Computed values

At the rev-vdW-DF2 level, Al(acac)Cl adsorbed on Al/Co-terminated CoAl(110) (acac: acetylacetonate) (remark: the program warned about an electronic state) shows an Al–O bond distance in the adsorbate of 1.86 Å, a max. C-O bond length (adsorbate) of 1.46 Å and an Al–Cl bond distance in the adsorbate of 2.12 Å.

At the rev-vdW-DF2 level, the Ru(101̄5) slab with adsorbed Al(acac)(CH₃)₂ (acac: acetylacetonate) (remark: some starts fell apart, so it may be short-lived) shows an Al–O bond distance in the adsorbate of 1.96 Å.

According to rev-vdW-DF2, Al(CH3CH(CH2)CH3)(acac) adsorbed on Al/Rh-terminated RhAl(110) (acac: acetylacetonate) has an Al–O bond distance in the adsorbate of 1.88 Å and a max. C-O bond length (adsorbate) of 1.45 Å.